Calculated properties

Q: What does RPBE//rev-vdW-DF2 give for adsorbed CH3 on Ru(10-15) bearing 2.2 preadsorbed trimethylenemethane (tmm) units per nm² (1.35 nm² cell, tmm: trimethylenemethane) (remark: the same calculation in rev-vdW-DF2 missed its lab check on clean surfaces; the layer rearranges into a lower form than its reference; the layer has a lower arrangement that the search missed; the search may have missed a lower arrangement of the layer)?
A: The binding energy to the surface (negative if bound) is -1.86 eV and the ΔΔE_ads vs. clean surface (positive = weaker binding) is 0.25 eV.

Task: estimate the optB88-vdW//rev-vdW-DF2 result for NO adsorbed on Mo(110) precovered with 2.3 (EtCp) per nm² (1.75 nm² cell) (remark: the same calculation in rev-vdW-DF2 missed its lab check on clean surfaces).
Answer: binding energy to the surface (negative if bound) -3.74 eV

Q: What does optB88-vdW//rev-vdW-DF2 give for Al(EtCp)(CH3)2 adsorbed on Al-terminated Ni2Al3(10-11) (remark: the same calculation in rev-vdW-DF2 missed its lab check; an adsorbate's ring lies on the surface, and has nearly left its metal)?
A: The binding energy to the surface (negative if bound) is -2.05 eV and the formation energy relative to Al(s), CH4(g) and H2(g) is 5.94 eV.

Q: What does rev-vdW-DF2//r2SCAN+rVV10 give for NO/a-HfO2 (6.7 F nm⁻²) (non-dissociative adsorption, θ = 0.84 nm⁻²) (remark: not checked against measurements; one small patch, and a learned potential made the glass; the surface is metastable, as it has a lower form)?
A: The ΔE_ads (negative means binding) is -0.47 eV.

Q: What does rev-vdW-DF2//r2SCAN+rVV10 give for SiMe3(NMe2) adsorbed on AlN(10-10), with one F on each top Al and one H on each top N (non-dissociative adsorption, θ = 1.08 nm⁻²) (remark: not checked against measurements)?
A: The ΔE_ads (negative means binding) is -0.52 eV.

Task: estimate the rev-vdW-DF2 result for C2H6 on the bare aluminum (111) surface (non-dissociative adsorption, θ = 0.91 nm⁻²) (remark: the same calculation in r2SCAN+rVV10 missed its lab check).
Answer: ΔE_ads (negative means binding) -0.19 eV

Task: estimate the RPBE//rev-vdW-DF2 result for CH3OH adsorbed on Ir(111) precovered with 2.9 CH2CHCH2 per nm² (1.03 nm² cell) (remark: the same calculation in rev-vdW-DF2 missed its lab check on clean surfaces).
Answer: binding energy to the surface (negative if bound) 0.11 eV

Q: What does RPBE-D3//r2SCAN+rVV10 give for BCl3 on the bare Ge(111) (2×2) adatom–rest-atom surface (non-dissociative adsorption, θ = 0.60 nm⁻²) (remark: the same calculation in r2SCAN+rVV10 missed its lab check; at best metastable, as a reacted form is lower in r2SCAN+rVV10)?
A: The ΔE_ads (negative means binding) is -0.84 eV.